Calculated properties

When SrAgNiF6 [P21/c] is calculated with DFT-HSE06, the calculated energy gap is 1.76 eV.
When NaCoFeF6 [P-31c] is calculated with DFT-HSE06, the calculated energy gap is 3.27 eV.